{"compound": "gaseous TaCl4", "system": "name: tantalum tetrachloride", "method": "ωB97X-D3(BJ)", "center-to-ligand Ta-Cl separation [Å]": 2.276, "Cl-Ta-Cl bond angle (min.) [°]": 103, "largest angle subtended at Ta by two Cl atoms [°]": 123}
{"compound": "the gas-phase dissociative ionization e⁻ + BClBr2 → BBr2⁺ + Cl + 2 e⁻", "method": "ωB97M-V//ωB97X-D3(BJ)", "remark": "not checked against measurements", "0 K thermochemical threshold energy [eV]": 12.14}
{"compound": "(0001) face of 4H-SiC terminated by hydrogen", "system": "reaction NH2(g) + H* → NH3(g) (abstraction by a radical) at a surface Si atom, 0.98 nm² supercell", "method": "r²SCAN+rVV10", "remark": "its k-points omit Γ, so the gap may be too wide", "position of the reacted slab's lowest empty electronic state relative to E_vac after release of any product gas [eV]": -3.58}
{"compound": "F–P bond cleavage in adsorbed PF, leaving F* and P*, on NiSi(111) with mixed Ni/Si termination", "method": "harmonic transition-state theory on rev-vdW-DF2", "remark": "this method missed its lab check on barriers", "log10 of the forward rate constant in s⁻¹ at 200 °C": 8.1, "log10 of the forward rate constant in s⁻¹ at 300 °C": 8.9, "log10 of the forward rate constant in s⁻¹ at 400 °C": 9.4, "common logarithm of the rate constant of the back reaction in s⁻¹ per site, at 300 °C and unit coverages": -6.0}
{"compound": "amorphous indium gallium zinc oxide (In:Ga:Zn = 4:1:1 in atomic ratio) with interstitial oxygen", "system": "at a site where it rests at charge 0 as a peroxide ion, with O bonded to Ga at 1.89 Å, In at 2.26 Å, and O bonded to Zn at 1.98 Å, In at 2.21 Å, Ga at 2.21 Å, Fermi level at the conduction band minimum, against ½O2", "method": "HISS", "remark": "a learned potential made the glass; not checked against measurements, and a related check on crystals missed; one site in one model; includes a lasting rearrangement of the glass", "formation energy in charge state -2 [eV]": -2.10}
{"compound": "reaction in which H₂O₂ in water oxidizes the indium–arsenic bond of the InAs model cluster In(OH)₂(H₂O)-AsH₂", "system": "explicit solvation by 3 extra waters, 1 molar etchant, oxidation in more than one elementary step", "method": "ωB97M-V/C-PCM//B3LYP-D4", "remark": "this method missed its lab check; includes the metal's uptake of water; the metal may hold too few waters", "Gibbs free energy of the reactant complex relative to the separated reactants at 25 °C [kJ mol⁻¹]": -20.1, "Gibbs energy of the first intermediate relative to the separated reactants (with the bond whole and no new group other than water on the metal after the oxidant has split, 25 °C) [kJ/mol]": -225.7, "Gibbs energy ΔG at 25 °C of transition state 2 (2 hydrogen transfers) referenced to infinitely separated reactants [kJ mol⁻¹]": -216.8, "Gibbs energy of the second intermediate relative to the separated reactants (with the bond whole and no new group other than water on the metal after the oxidant has split, 25 °C) [kJ/mol]": -256.8, "G(TS3, In-As breaking) − ΣG(isolated reactants) at 25 °C [kJ mol⁻¹]": -234.9, "product-complex free energy at 25 °C, referenced to the free reactants [kJ mol⁻¹]": -288.2}
{"compound": "gaseous W(O)H⁺", "system": "triplet, cation of: hydridooxotungsten", "method": "r²SCAN-D4//ωB97X-D3(BJ)", "remark": "the singlet is spin-contaminated, so the true gap is probably about twice this", "ΔE_elec(singlet − triplet) [eV]": 0.26}
{"compound": "Ruddlesden-Popper Sr3Ti2O7 with 1 Ba for Sr in 2 formula units", "system": "stress-free, space group Cmmm, the ideal Ruddlesden-Popper cell's axes a ≤ b", "method": "LDA", "remark": "the same calculation in PBEsol on the r2SCAN+rVV10 structure missed its lab check", "a-axis high-frequency permittivity ε_∞": 5.61, "clamped-ion permittivity along the b axis": 5.61, "optical permittivity ε_∞ along c": 5.32}
{"compound": "m-HfO₂", "system": "interstitial carbon atom, charge +1, spin 1/2, about C1 symmetry, nucleus: O with 1 C at 1.41 Å and 3 Hf at 2.16 to 2.32 Å, 1.41 Å from the atom with the most spin", "method": "HSE06", "¹⁷O principal hyperfine coupling constant (smallest in magnitude) [MHz]": 0.51, "¹⁷O principal hyperfine coupling constant (middle by magnitude) [MHz]": 2.40, "largest-magnitude principal value of the ¹⁷O hyperfine tensor [MHz]": -43.7, "core correction A_1c to the ¹⁷O Fermi-contact hyperfine coupling [MHz]": 10.5}
{"compound": "free-standing monolayer 1T-ZrSe2", "method": "dielectric-dependent range-separated hybrid r²SCAN", "remark": "such values missed their lab check", "VBM relative to the vacuum level [eV]": -6.50}
{"compound": "polar orthorhombic (Pca21) ZrO₂ with Ti on 9.38% of the cation sites", "system": "mechanically free, single Zr₂₉Ti₃O₆₄ SQS, monodomain, long axis as 1, polarization as 3, sign of P taken from the fluorite reference", "method": "HSE06", "remark": "not checked against measurements", "stiffness matrix element C44 [GPa]": 82, "stiffness matrix element C55 [GPa]": 58, "stiffness matrix element C66 [GPa]": 103}
{"compound": "Ga₂O₃ in the amorphous state", "system": "O atom (neighbours Ga at 1.85 Å (which has 4 O), Ga at 1.86 Å (4 O), Ga at 1.91 Å (3 O); 2.91 Å from the defect) at an O vacancy holding one H (charge 0; as H on metal; the missing O was bonded to 3 Ga; nearest metals Ga at 1.8 Å, Ga at 2.0 Å, Ga at 2.2 Å, Ga at 3.2 Å and Ga at 3.3 Å)", "method": "r2SCAN", "remark": "not checked against measurements; a learned potential made the glass; this form is never the stable one in HSE06", "isotropic hyperfine interaction constant of the ¹⁷O nucleus [MHz]": -97.0, "principal ¹⁷O hyperfine coupling constant of smallest magnitude [MHz]": -89.0, "intermediate-magnitude ¹⁷O A-tensor principal component [MHz]": -90.0, "¹⁷O hyperfine principal value (largest in magnitude) [MHz]": -113}
{"compound": "F_i in a-In-Zn-O (In:Zn = 1:5)", "system": "site of a threefold-coordinated fluoride anion at charge -1, F–Zn distances of 1.99, 2.15 and 2.15 Å, Fermi energy at the conduction band edge, with respect to ½F₂", "method": "HSE06 (relaxed in HSE06)", "remark": "a learned potential made the glass; not checked against measurements; one site in one model", "formation energy in charge state -1 [eV]": -2.75}
{"compound": "Si(100)-(2×1), with one H on each dimer atom, carrying the product of Si-H* + MoCl5 → Si-MoCl4* + HCl", "system": "H2 adsorbed, 1.18 nm² supercell", "method": "rev-vdW-DF2//r²SCAN+rVV10", "remark": "not checked against measurements", "molecular ΔE_ads (negative for binding) [eV]": -0.03}
{"compound": "a-InGaZnO (In:Ga:Zn = 1:1:2)", "system": "Zn atom (bonded to 4 O; 3.53 Å from the defect) at an O vacancy holding one H (charge -1; as H on metal; the missing O was bonded to 2 In and 2 Zn; nearest metals Zn at 1.6 Å, In at 1.9 Å, Zn at 2.3 Å, In at 2.8 Å and Zn at 3.5 Å)", "method": "r2SCAN", "remark": "such values missed their lab check; a learned potential made the glass; metals trap two of the electrons, and in HSE06 such forms are almost never as stable as charge +1", "nuclear quadrupole coupling constant C_Q of ⁶⁷Zn [MHz]": 27.1, "η_Q": 0.50}
{"compound": "pristine RuAl (110) facet", "system": "surface Al atom (bonded to 6 Ru and 3 Al, and to O of the adsorbate; 0.1 Å above the adsorbate-free surface's top heavy atom) beside intact adsorbed COS, θ = 1.00 nm⁻²", "method": "PBEsol ΔSCF on r²SCAN+rVV10 geometries", "remark": "its lab check passed, but had no case like this; its calibration, in a metal, may not carry over; at best metastable, as a reacted form is lower", "Fermi-referenced Al 2p3/2 XPS binding energy calibrated to a single measured peak [eV]": 72.43}
{"compound": "asymmetric CSL boundary of fcc Cu with an F interstitial, Σ75, 52.2°, (3 -4 0)/(2 -11 10)", "system": "stability rank 9 (of 62 sites, from the most stable down) by ML interatomic potential, 1.04 solute atoms per nm² of area", "method": "r2SCAN", "remark": "not checked against measurements", "segregation energy E_seg, referenced to the lowest-energy site in bulk Cu (negative means segregation is favorable) [eV]": -0.99}
{"compound": "tungsten at the coincidence-lattice interface of rhodium (111) with the nitrogen-terminated (111) face of TiN", "system": "one solute per 1.00 nm² of interface, lattice-matched at 16:13 surface cells with a 13.9° twist, mismatch strain of -0.4% and -0.4% taken up by TiN", "method": "r2SCAN", "remark": "this method missed its lab check; an idealized interface, with no sites tried inside the TiN; the host has moments that may be an artifact", "change in Griffith work of interfacial separation per solute atom (Rice-Wang, negative if embrittling), solute on the rhodium fracture surface [eV]": 0.02, "change in ideal work of separation per area, solute remaining on the Rh surface [J/m²]": 0.00}
{"compound": "β-Si₃N₄(0001) with surface group densities of 6.0 nm⁻² for NH₂ and 6.0 nm⁻² for NH", "system": "etch step (*N)2HfF2 + H2O(g) → (*N)HfF2(OH) + *NH (H2O breaking the Hf-N back bond; once the site has reacted with 1 HF; Hf in place of the reacting Si atom; the site also has a dative bond to *NH; the site also has a dative bond to *NH2), 1.50 nm² surface cell", "method": "RPBE//r²SCAN+rVV10", "remark": "not checked against measurements", "adsorption energy E_ads before reaction (negative = exothermic) [eV]": -0.21, "reaction energy ΔE_r (product relative to isolated reactants) [eV]": -0.65}
{"compound": "diffusion of the N vacancy along the (10-13) twin boundary in WC-type TaN", "method": "r2SCAN", "remark": "not checked against measurements", "diffusion barrier along [1-210] [eV]": 2.07, "diffusion barrier along [30-3-2] [eV]": 4.51, "lowest-direction migration energy relative to bulk [eV]": -2.24, "migration barrier in the easiest direction minus the bulk's, plus the segregation energy [eV]": -4.87}
{"compound": "electron-attachment-induced SiH₃ loss from gas-phase Si₃H₈ giving Si₂H₅⁻", "method": "B2GP-PLYP-D3(BJ)//ωB97X-D3(BJ)", "remark": "not checked against measurements", "0 K thermochemical threshold energy [eV]": 1.48}
{"compound": "surface reaction RuO(chd)(ads) → RuO(ads) + chd(ads) on Ru(10-15)", "system": "chd: 1,3-cyclohexadiene", "method": "optB88-vdW//rev-vdW-DF2", "remark": "the same calculation in rev-vdW-DF2 missed its lab check", "barrier height from the adsorbed reactant to the transition state [eV]": 0.43}
{"compound": "hydroxylated α-cristobalite SiO₂(101) (single silanols, 4.9 OH/nm²)", "system": "band of the torsion of OH bonded to Si (one mode per cell) at the reacting site before the step O-HfCl3* + N2H4 → O-HfCl2(NHNH2)* + HCl (earlier: HfCl4 binds at O-H and loses Cl as HCl), cell area 1.6 nm²", "method": "r²SCAN+rVV10", "remark": "such values missed their lab check in r2SCAN+rVV10", "harmonic frequency ω [cm^-1]": 509, "harmonic frequency of the deuterated isotopologue (D replacing H) [cm^-1]": 369}
{"compound": "formation of the ZrF₃⁺/Cl⁻ ion pair in electron collisions with free ZrF₃Cl molecules", "method": "B2GP-PLYP-D3(BJ)//ωB97X-D3(BJ)", "remark": "not checked against measurements", "0 K thermochemical threshold energy [eV]": 9.52}